DFT-LDA gives the neutral point defect Vac_Na in NaC2O2 [P21/c, #14] (40-atom supercell, referenced to the pure elements) (remark: doubtful: it includes the strain energy of another functional's geometry) a defect formation enthalpy ΔHf of 3.69 eV. GGA-PBEsol predicts that the point defect Ni_Pt in RuPtAl2 [P4/mmm, #123] (1 of 8 replaced) has a density of electronic states g(E) within roughly 0.4 eV on either side of the Fermi level of 0.205 states/eV per atom. vdW-DF2 predicts that Hf3Ti4TaN8 [R-3m, #166] has a density of electronic states g(E) within roughly 0.4 eV on either side of the Fermi level of 0.420 states/eV per atom. r²SCAN+D3(BJ)-ATM gives a (11-20) slab of Ga3N2P [P3m1, #156] (10.2 Å thick) a surface energy σ of 0.79 J/m2. GGA-PBEsol predicts that a (001) slab of CaMnF6 [Fm-3m, #225] (12.1 Å thick) has a maximum spin magnetic moment on a single atom of 2.662 μ_B. r²SCAN+rVV10 gives the point defect Sr_Na in NaCrF6 [Fm-3m, #225] (1 of 4 replaced) a near-EF spin polarization of 100 %, a net spin magnetic moment per cell of 5 μ_B and a maximum spin magnetic moment on a single atom of 1.226 μ_B. r2SCAN meta-GGA predicts that the point defect Si_Bi in a sheet of SrBiSe2F (1 of 4 replaced) has a calculated electronic gap between occupied and empty levels of 0.139 eV. HISS gives a (11-20) slab of 2H-YCuO2 [P63/mmc, #194] (7.0 Å thick) (remark: doubtful: it includes the strain energy of another functional's geometry) a surface energy σ of 1.08 J/m2. HSE06 hybrid DFT predicts that a (110) slab of Ca2PdAu (thickness ~10 Å, Mg replacing the outermost Ca atoms) has a calculated band gap of 0.00 eV. HSE06+D3(BJ) gives Mo2W2ReS9Te [Cm] an average volume per atom of 17.5 Å³ per atom. GGA-PBEsol gives a (11-20) slab of Sc4Pt2AgZn [R-3m, #166] (4.7 Å thick) a workfunction of 3.60 eV. SevenNet-0 (machine-learned potential) gives PdZn8 [I4/mmm, #139] an average volume per atom of 14.8 Å³ per atom.